Computed values

Crystal  System  Functional  Remark  Result
F-covered Ta(110) (0.8 F atoms per nm² on the terrace)  etch step *TaOF + *F → TaOF2(g) (the Ta is an adatom, and takes F from the terrace), simulation cell with a 1.23 nm² cross-section parallel to the surface  RPBE//r2SCAN+rVV10  not checked against measurements; its electronic state is in doubt; the open-shell product is less sure; the product is barely a minimum  ΔE_des of the gaseous product 2.66 eV
otherwise clean InP(111)A with the 2×2 reconstruction  reaction C2H5* → H* + C2H4(g) (β-hydride elimination; the group's β H atom goes to a surface P atom that is bonded to its site) at two bonded surface atoms (In-C2H5 and bare P), cell cross-section 1.80 nm² parallel to the surface  rev-vdW-DF2//r2SCAN+rVV10  not checked against measurements  energy of desorption of the gaseous product 0.06 eV
(0001) face of alpha-quartz SiO2 bearing 9.7 geminal silanols per square nanometer  etch step (*O)SiF3 + SF4(g) → *OSF3 + SiF4(g) (SF4 breaking the last Si-O back bond; once the site has reacted with 1 HF), computational cell spanning 1.44 nm² in the surface plane  HSE06-D3(BJ)//r2SCAN+rVV10  not checked against measurements; a better way to the gas may need less  desorption energy E_des of the volatile product -0.01 eV
W(110) with 0.9 Br per nm² on its terrace  etch step *WBr4 + *Br → WBr5(g) (the W is an adatom, and takes Br from the terrace), 1.13 nm² cell  RPBE//r2SCAN+rVV10  not checked against measurements; its electronic state is in doubt; the open-shell product is less sure  ΔE_des of the volatile product from its most stable adsorbed configuration located 3.82 eV
TiN(111), with a full layer of NH in the places of the next N  reaction N-H* + ZrCp(NMe2)3 → N-Zr(C5H5)(NMe2)2* + HNMe2 (first ligand exchange), 0.93 nm² cell  rev-vdW-DF2//r2SCAN+rVV10  not checked against measurements; includes a rearrangement after desorption  energy of desorption of the gaseous product -0.96 eV
hydroxylated C-type (bixbyite) In2O3(111) with 3.4 bridging OH per square nanometre  etch step *In + *OH + HBr(g) → *In-Br + H2O(g) (HBr turning OH into H2O), computational cell spanning 1.78 nm² in the surface plane  HSE06-D3(BJ)//r2SCAN+rVV10  not checked against measurements; a better way to the gas may need less  desorption energy E_des of the volatile product 0.97 eV
MgCl2(10-14) slab  ligand transfer Cl* + Htfac → tfac* + HCl (tfac = trifluoroacetylacetonate), which hands tfac to a top Mg atom (originally bonded to 5 Cl), simulation cell with a 1.56 nm² cross-section parallel to the surface  r2SCAN+rVV10  not checked against measurements; includes a rearrangement after desorption  ΔE_des of the gaseous product -0.24 eV
bare MgO(100)  etch step *Mg + *OH + HCl(g) → *Mg-Cl + H2O(g) (HCl turning OH into H2O; once the site has reacted with 1 HCl), 1.41 nm² cell  RPBE//r2SCAN+rVV10  not checked against measurements; includes a rearrangement after desorption; the product is barely a minimum  desorption energy E_des of the volatile product -0.17 eV
H-covered GaN(0001), with one Sc atom in the nearest like top site that isn't bonded to the site  reaction H* + H* → H2(g) (recombinative desorption) at two neighbouring top atoms (Ga-H and Ga-H), H coverage of 3/4 monolayer, surface supercell of 1.05 nm²  rev-vdW-DF2//r2SCAN+rVV10  not checked against measurements; includes a rearrangement after desorption  energy of desorption of the gaseous product -0.82 eV